Task: estimate the DFT-r2SCAN result for orthorhombic Al5As3S3 (Pmm2) (remark: signs depend on the cell's orientation).
Answer: Pockels coefficient (r51) -1.22 pm/V, Pockels coefficient (r23) 1.17 pm/V, Pockels coefficient (r42) 1.04 pm/V, Pockels coefficient (r13) -0.96 pm/V and Pockels coefficient (r33) -0.35 pm/V